a-Ga-Zn-O (cation ratio Ga:Zn = 1:5), Zn atom (bonded to 4 O; 2.75 Å from the defect) at interstitial H (charge +1; as a hydroxyl; nearest metals Zn at 2.3 Å, Zn at 2.5 Å, Zn at 2.5 Å, Zn at 2.6 Å and Zn at 2.7 Å) by LAK on r2SCAN geometries (remark: such values missed their lab check; a learned potential made the glass) → quadrupole coupling C_Q of ⁶⁷Zn 24.2 MHz
intermediate in the aqueous cleavage of the Si-C bond of SiF3-CH2Cl (a cluster model of a low-k film, as made or after a plasma) by acid hydrolysis with H3O⁺, 3 further explicit waters, etchant at 1 mol/L, associative path; at this point: adduct by B3LYP-D4/C-PCM → Si-C distance (bond to the leaving group) 1.886 Å, Si-O distance (new bond) 1.692 Å, angle between the new bond and the bond to the leaving group 122 degrees
GaN (space group P63mc) doped with 1.2×10²¹ cm⁻³ Zr (2.78% of the Ga sublattice), periodically doped with neutral impurities, r2SCAN cell parameters from before doping, excluding SOC by DFT (r2SCAN) (remark: not checked against measurements) → Fermi level above the conduction band edge (undoped host with as many electrons in rigid bands) 1.338 eV, density of states at the Fermi level (undoped host with as many electrons in rigid bands) 2e+21 per eV per cm³
subsurface N interstitial in Mo(100), least tightly bound of 8 adsorbed N per cell (10.1 per nm²), incorporated at its most favorable site up to 2.15 Å into the slab, with the others kept on the surface by r2SCAN+rVV10 on rescaled rev-vdW-DF2 geometries (remark: the same calculation in rev-vdW-DF2 missed its lab check on pure metals) → energy relative to N on the surface 1.51 eV
low-cristobalite SiO2(101) (single-silanol coverage: 4.9 nm⁻²), band of the bend of OH bonded to Si (mixed with the Si-O stretch of OH bonded to Si; the lower in wavenumber of 2 such; one mode per cell) at the reacting site before the step O-HfCl3* + iPrOH → O-HfCl2(OiPr)* + HCl (earlier: HfCl4 binds at O-H and loses Cl as HCl), lateral cell size 1.6 nm² by r2SCAN+rVV10 → share of the named motion in the band 70 %
(Zn, O)-codoped rock-salt Al0.67Sc0.33N with 2.08% of the cations replaced by Zn and 2.08% of the anions by O, unstressed, disorder represented by a single Al31Sc16ZnN47O quasirandom cell by r2SCAN+rVV10 → effective coordination number of Al 5.8, mean bond length of Al 2.065 Å, effective coordination number of Sc 5.9, mean bond length of Sc 2.162 Å, effective coordination number of Zn 5.4, mean bond length of Zn 2.140 Å
EtOH adsorbed on GaN(10-10), with one F on each top Ga and one H on each top N, 1.01 intact molecules per nm² by HSE06-D3//r2SCAN+rVV10 (remark: not checked against measurements) → adsorption energy (negative if bound) -0.87 eV
otherwise hydrogen-covered diamond (110) surface, reaction BH2* → BH* + H* (decomposition of an adsorbed fragment; the group's H moves to a surface C atom that is bonded to its site) at two bonded surface atoms (C-BH2 and bare C), periodic cell with a 1.07 nm² cross section by HSE06-D3(BJ)//r2SCAN+rVV10 with a CCSD(T) cluster correction (remark: not checked against measurements; other bonds change too; the surface rearranged as it relaxed) → reaction energy 0.12 eV
non-crystalline In–Ga–Zn oxide with [In]:[Ga]:[Zn] = 2:3:1, O atom (bonded to 2 Ga and 1 Zn; 3.77 Å from the defect) at interstitial H (charge -1; as H on metal; nearest metals Ga at 1.6 Å, Ga at 2.3 Å, Ga at 2.5 Å, Ga at 2.7 Å and Ga at 3.0 Å) by HSE06 on r2SCAN geometries (remark: such values missed their lab check; a learned potential made the glass; usually not the lowest form at this charge) → quadrupole coupling C_Q of ¹⁷O 6.21 MHz
amorphous In-Ga-Zn oxide (In:Ga:Zn = 1:2:1), Ga atom (bonded to 5 O; 3.49 Å from the defect) at interstitial H (charge +1; as a hydroxyl; nearest metals Zn at 2.4 Å, Ga at 2.5 Å, In at 2.7 Å, Zn at 2.8 Å and Zn at 2.9 Å) by LAK on r2SCAN geometries (remark: such values missed their lab check; a learned potential made the glass; the sign means little, as η is near 1) → quadrupole coupling C_Q of ⁷¹Ga -13.7 MHz
a-Ga-Zn-O (cation ratio Ga:Zn = 5:1), O atom (bonded to 1 Ga and 2 Zn; 3.24 Å from the defect) at interstitial H (charge -1; as a hydroxyl; nearest metals Ga at 2.3 Å, Ga at 2.4 Å, Ga at 2.4 Å, Zn at 2.7 Å and Ga at 3.1 Å) by LAK on r2SCAN geometries (remark: such values missed their lab check; a learned potential made the glass; metals trap two of the electrons; includes a lasting rearrangement of the glass) → quadrupole coupling C_Q of ¹⁷O 4.65 MHz
SiHCl3(ads) → SiHCl2(ads) + Cl(ads) on C54 TiSi2(111) (Si termination, CH3CH(CH3)O precoverage 4.4 nm⁻²), simulation cell of 1.36 nm² in the surface plane by harmonic transition-state theory on rev-vdW-DF2 (remark: this method missed its lab check on clean surfaces' barriers; the surface itself rearranges; the layer rearranges into a higher form than its reference, and a lower one may exist; an adsorbed state may be short-lived; the layer has a lower arrangement that the search missed; counts from the reactant's rearranged layer; the search may have missed a lower arrangement of the layer; the barrier may be too low, as DFT didn't follow the whole path; a lower path may have been missed) → log10 of the backward rate constant in s⁻¹ (300 °C, per site at unit coverages) 6.2
Si28B6P4O75 glass (a borophosphosilicate with Si, B and P in the atomic proportions 14:3:2), reaction P-O + CH3OH → P-OCH3 + H-O of one molecule with one P-O bond, at a representative 1.59 Å P–O bond, attacked P coordinated by 4 O, leaving O by 1 P and 1 Si, P–O–Si angle 129° by PBE0-D3(BJ) on r2SCAN+rVV10 geometries (remark: the glass is a bond-switching model) → theoretical gap of the cell at Γ (before the molecule comes) 7.73 eV, theoretical gap of the cell at Γ (with the molecule beside it, before it reacts) 7.14 eV, theoretical gap of the cell at Γ (in the product) 7.75 eV
reaction Al(dmap)Cl2* → AlCl2* + dmap* on Al/Cu-terminated η2-CuAl(001) (axes b < c < a), dmap: 1-dimethylamino-2-propoxide by rev-vdW-DF2 (remark: this method puts whole depositions too far uphill) → reaction energy (each species adsorbed separately) 0.36 eV
3C-SiC (F-43m), Pt at the Si position, 3C polytype, charge -1, spin 3/2, about Td symmetry, nucleus: Si with 4 C at 1.87 to 1.89 Å, 6.17 Å from the atom with the most spin, mean of 12 alike by PBEsol on HSE06 geometries (remark: the isotropic part lacks core polarization) → isotropic ²⁹Si hyperfine coupling a -0.45 MHz, axial ²⁹Si hyperfine coupling b (A∥ = a + 2b) -0.32 MHz
the reaction Ta(CH3)3Cl2* → Ta(CH2)(CH3)2Cl2* + H* on Si-terminated TaSi2(10-12) precovered with 6.5 CH3 per nm², 1.53 nm² cell by rev-vdW-DF2 (remark: this method missed its lab check on clean surfaces' barriers; the surface itself rearranges; the layer rearranges into a higher form than its reference, and a lower one may exist; a lower path, on which other bonds change too, may exist; it binds differently on the clean surface) → energy of the transition state less that on the clean surface, both relative to the gas 1.83 eV
(001)-oriented ferroelectric PbZr0.5Ti0.5O3 film (P4mm) sandwiched between short-circuited TiN(001) electrodes, 17 cation planes thick, ending in PbO, ordered alloy, rock-salt TiN strained to fit the film, abrupt single-domain model by r2SCAN+rVV10 (remark: not checked against measurements; the electrode is strained by up to 5.5%; sensitive to spin; a band edge is near the Fermi level in r2SCAN+rVV10, so carriers may spill into the film) → out-of-plane electric field in the film (negative if it opposes the polarization) 1.8 MV/cm
Y/1H-MoTe2 free-standing monolayer with one Te2 double vacancy, both Te atoms of a column removed (one Y atom) by HSE06+rVV10 on r2SCAN+rVV10 geometries (remark: the same calculation in r2SCAN+rVV10 missed its lab check; at its deepest site the atom has taken the place of one Mo, which it pushed off) → binding energy (at its deepest site, against the free atom, positive if bound) 6.25 eV, energy relative to an adatom on the pristine sheet (at its deepest site) -4.24 eV
H2* → 2 H* on the (111) facet of Al3Sc, Al/Sc-terminated and precovered with 8.6 CH3 per nm², simulation cell of 1.16 nm² in the surface plane by harmonic transition-state theory on r2SCAN+rVV10//rev-vdW-DF2 (remark: the same calculation in rev-vdW-DF2 missed its lab check on clean surfaces' barriers) → log10 of the forward rate constant in s⁻¹ (200 °C) 4.4, log10 of the forward rate constant in s⁻¹ (300 °C) 5.3, log10 of the forward rate constant in s⁻¹ (400 °C) 5.9, log10 of the backward rate constant in s⁻¹ (300 °C, per site at unit coverages) 4.0, log10 of the reaction probability per collision from the gas (300 °C, if the layer doesn't block it) -6.2
zinc-blende GaAs (F-43m), N on As's site next to Te on As's site, charge +1, atom: Ga with 1 N at 2.03 Å, 2 As at 2.48 Å and 1 Te at 2.74 Å, 2.0 Å from the defect by r2SCAN ΔSCF (remark: such values missed their lab check, which had only other elements; one k-point can split like atoms by about 0.3 eV) → core-level Ga 2p binding-energy shift (relative to the perfect crystal) 0.75 eV, initial-state part of the Ga 2p shift (relative to the perfect crystal) 0.63 eV, final-state (screening) part of the Ga 2p shift (relative to the perfect crystal) 0.12 eV
HfO2 (Pca2_1), C at the O position, oxygen site having 4 hafnium neighbours, mean distance 2.18 Å, excess of spin-up over spin-down worth 0 μB at charge +6 and 1 μB at charge +5, charge +5 relaxed to a metastable form by HISS (remark: it has rearranged away from the named sites; one charge is never the lowest (negative U); an unsure charge correction; a lower structure may be missing; such values missed their lab check) → emission width at 0 K (electron capture at charge +6) 0.47 eV, emission width at 0 K (hole capture at charge +5) 0.56 eV
gas-phase ligand exchange Pt(acac)2 + SiH(CH3)3 → PtH(acac) + Si(CH3)3(OC(CH3)(CHC(CH3)(O))), acac: acetylacetonate by ωB97M-V//ωB97X-D3(BJ) (remark: not checked against measurements) → transition-state enthalpy at 298 K (relative to the separated reactants, singlet path, step 2 of 2) 48.9 kJ/mol
gas-phase protolysis SiH(N(CH3)2)3 + HBr → SiBr(N(CH3)2)3 + H2 by transition-state theory with Eckart tunneling on ωB97M-V//ωB97X-D3(BJ) (remark: this method missed its lab check on rates) → log10 of the reaction probability per collision (100 °C, high-pressure limit) -17.5, log10 of the reaction probability per collision (200 °C, high-pressure limit) -14.6, log10 of the reaction probability per collision (300 °C, high-pressure limit) -12.7, log10 of the reaction probability per collision (400 °C, high-pressure limit) -11.3
the transition state of the gas-phase ligand exchange WO(CH3)Cl3 + Al(CH3)3 → WO(CH3)2Cl2 + Al(CH3)2Cl, singlet path, step 2 of 2 by ωB97X-D3(BJ) → Al-Cl distance (bond that the reaction forms) 2.17 Å, Al-Cl Mayer bond order (bond that the reaction forms) 0.90
ZrO2 (P21/c), cleavage on the (010) plane, baddeleyite structure, axes a < b < c, β = 99° by DFT (r2SCAN) (remark: this method missed its lab check; may depend on the slab's thickness; the slab may have begun to change phase, so it may depend on the thickness; leaves out plastic flow and lattice trapping) → Griffith mode-I fracture toughness (lowest over the crack front's directions) 0.90 MPa m^0.5, Griffith mode-I fracture toughness (highest over the crack front's directions) 0.98 MPa m^0.5
rock salt Al0.67Sc0.33N with Mg on 8.33% of the cation sites and Si on 8.33% of the cation sites, stress-free, one quasi-random Al24Sc16Si4Mg4N48 cell by HSE06 on r2SCAN+rVV10 geometries (remark: this method missed its lab check) → theoretical band gap (counting any defect levels) 2.49 eV
boundary diffusion of Al in fcc Ir along the Σ11 (113)[1-10] symmetric tilt boundary by DFT-PBEsol (remark: the same calculation in r2SCAN missed its lab check) → activation energy including any defect formation (along [1-10]) 2.89 eV, activation energy including any defect formation (along [33-2]) 4.11 eV, activation energy in the easiest direction minus the bulk's -1.56 eV, activation energy in the easiest direction minus the bulk's, plus the segregation energy -1.79 eV
scission of surface-bound Al(CH3)2F into surface-bound Al(CH3)F and CH3 on the Al/Ru termination of RuAl(110) by rev-vdW-DF2 (remark: this method puts whole depositions too far uphill) → reaction energy (each species adsorbed separately) -0.15 eV
the reaction AlI3* → AlI2* + I* on Al/Ir-terminated IrAl(110) precovered with 9.8 F per nm², 1.02 nm² cell by RPBE//rev-vdW-DF2 (remark: the layer has a lower arrangement that the search missed; the barrier may be too high, as the path starts above the reactants' lowest state; the saddle has no imaginary mode on a rigid slab; the surface itself rearranges; the layer rearranges into a higher form than its reference, and a lower one may exist; the search may have missed a lower arrangement of the layer; may include a further rebuilding of the surface) → energy of the transition state relative to the gas-phase reactant -1.32 eV
clean Ru(0001) surface, band of the wag of NH2 bonded to two Ru (one mode per cell) at the reacting site after the step NH3 → NH2* + H* (NH3 dissociates at a bond to H), lateral cell size 1.0 nm² by DFT-PBEsol (remark: not checked against measurements; the product may have lower forms) → infrared intensity (per cell, field normal to the surface) 0.1 km/mol
W (Pm-3n), Fe_i diffusion by DFT (r2SCAN) (remark: not checked against measurements) → solution energy at the highest saddle (against bulk Fe) 6.09 eV
Si(100)-(2×1), with one H on each dimer atom, band of the bend of CH bonded to two C (mixed with the C-C stretch of CH bonded to two C; the highest in wavenumber of 9 such; one mode per cell) at the reacting site after the step Si-H* + SiPh(OMe)3 → Si-SiPh(OMe)2* + MeOH, 1.2 nm² cell by DFT-PBEsol (remark: the product may have lower forms) → harmonic wavenumber 1462 cm-1